{"compound": "WHfS2Te2", "space_group": "P3m1", "system": "Bi substituting for Te (next to 3 W), 1 in 8", "method": "rVV10", "substitution energy [eV]": 1.10}
{"compound": "ReMo3S8", "space_group": "#25", "system": "selenium on the sulfur site (site 1 of 4), substitution level 1/16", "method": "PBE", "remark": "doubtful: it includes the strain energy of another functional's geometry", "substitution energy [eV]": 0.28}
{"compound": "palladium diselenide", "space_group": "#61", "system": "bismuth on the selenium site, substitution level 1/16", "method": "r2SCAN+rVV10", "substitution energy [eV]": -0.15}
{"compound": "LiC", "space_group": "#71", "system": "calcium on the lithium site, substitution level 1/16", "method": "PET-OMAD-S+D3(BJ) (machine-learned potential)", "substitution energy [eV]": -0.58}
{"compound": "ordered GaTe0.25Se0.75", "space_group": "#156", "system": "bromine on the tellurium site, substitution level 1/4", "method": "MACE-MPA-0+D3(BJ) (machine-learned potential)", "substitution energy [eV]": -0.77}
{"compound": "In3GaP4", "space_group": "R3m", "system": "Ge substituting for Ga, 1 in 4", "method": "PET-OMat-S (machine-learned potential)", "substitution energy [eV]": 1.02}
{"compound": "Ti2NCl", "space_group": "#187", "system": "oxygen on the nitrogen site, substitution level 1/9", "method": "LDA", "remark": "doubtful: it includes the strain energy of another functional's geometry", "substitution energy [eV]": -1.40}
{"compound": "Co2NbScSb2", "space_group": "#160", "system": "lutetium on the scandium site, substitution level 1/4", "method": "rev-vdW-DF2", "remark": "doubtful: it includes the strain energy of another functional's geometry", "substitution energy [eV]": 0.30}
{"compound": "Al2NbTi3C2", "space_group": "#156", "system": "fluorine on the carbon site (next to 3 Nb and 3 Ti), substitution level 1/8", "method": "PBE", "substitution energy [eV]": 0.00}
{"compound": "AlCuSiSe4", "space_group": "#5", "system": "magnesium on the copper site, substitution level 1/6", "method": "PBE", "substitution energy [eV]": -1.86}
{"compound": "WSiC2", "space_group": "#156", "system": "chromium on the tungsten site (site 1 of 2), substitution level 1/8", "method": "PBEsol", "substitution energy [eV]": -0.13}
{"compound": "WNbS4", "space_group": "#187", "system": "tantalum on the niobium site, substitution level 1/4", "method": "vdW-DF", "remark": "doubtful: it includes the strain energy of another functional's geometry", "substitution energy [eV]": 0.00}
{"compound": "C15 Zn2Hf", "system": "tungsten on the hafnium site, substitution level 1/8", "method": "r2SCAN", "substitution energy [eV]": 0.86}
{"compound": "rock-salt lithium chloride", "system": "magnesium on the lithium site, substitution level 1/27", "method": "LDA", "remark": "doubtful: it includes the strain energy of another functional's geometry", "substitution energy [eV]": 3.22}
{"compound": "AlScCu2O4", "space_group": "#164", "system": "fluorine on the oxygen site (next to 1 Cu), substitution level 1/16", "method": "SevenNet-l3i5+D3(BJ) (machine-learned potential)", "substitution energy [eV]": 0.25}
{"compound": "LaAgAl3", "space_group": "I4mm", "system": "Sn substituting for Al (5-fold site), 1 in 27", "method": "PBE+D3(BJ)", "remark": "doubtful: it includes the strain energy of another functional's geometry", "substitution energy [eV]": 0.00}